Computed values

Task: estimate the r²SCAN+rVV10 result for KTl2BiBr6 (space group R3).
Answer: electron effective mass mn* (density of states) 1.4 m₀, NC (300 K) 4.1e+19 cm^-3, spacing of the two lowest CBs 0.45 eV, valence-band hole effective mass 3.7 m₀, valence band DOS mass 3.6 m₀ and hole effective density of states (Nv) at 300 K 1.7e+20 cm^-3

Task: estimate the r²SCAN shifted to the HSE06 gap result for K2TeF7 (space group C2/c).
Answer: refractive index (589 nm, nearly ⊥ bc plane) 1.33, principal refractive index at 589 nm (axis inclined 6° to c) 1.39 and refractive index along the b axis at 589 nm 1.43

Task: estimate the r2SCAN meta-GGA result for SrNiPtGe2 (space group I-4m2).
Answer: ΔEf -0.65 eV/atom

Task: estimate the r²SCAN+rVV10 result for BaSr2As4 (space group Fdd2).
Answer: unsigned quadrupole coupling constant (QCC) of Sr 22.1 MHz and maximum strontium nuclear quadrupole resonance (NQR) frequency 3.58 MHz

Task: estimate the r2SCAN meta-GGA result for Y4GaC2Bi (space group P-6m2).
Answer: atomic volume 22.2 Å^3/atom

Task: estimate the r²SCAN+U result for VAsO2Br (space group P21/m).
Answer: O 2p electron count per atom (filled states) 4.9, occupied O 2p band centre relative to the VBM -4.74 eV, Br 4p electron count per atom (filled states) 5.5 and occupied Br 4p band centre relative to the VBM -3.62 eV

Q: What does r²SCAN+rVV10 give for neptunium tetrabromide (space group C2/m)?
A: The effective mass of holes at 17° to the a-axis is 3.1 m₀, the mh* (17° from c*) is 4.0 m₀ and the effective hole mass parallel to b is 5.8 m₀.

Q: What does r2SCAN meta-GGA give for LaYSc2S4 (space group P2/m)?
A: The interband part of Im ε(ω) at a photon energy of 0.5 eV is 32, the interband part of Im ε(ω) at a photon energy of 0.75 eV is 7.8, the interband part of Im ε(ω) at a photon energy of 1 eV is 3.7, the interband part of Im ε(ω) at a photon energy of 1.25 eV is 2.5, the interband part of Im ε(ω) at a photon energy of 1.5 eV is 2.3 and the interband part of Im ε(ω) at a photon energy of 2 eV is 1.9.